Simulation summary

| crystal | space group | method | remark | Ir spin magnetic moment m_s [Bohr magnetons] |
|---|---|---|---|---|
| CaIrO3 | Cmcm | rev-vdW-DF2 | - | 0.28 |
| HoIr | Pm-3m | SCAN | 4f moments left out | 0.11 |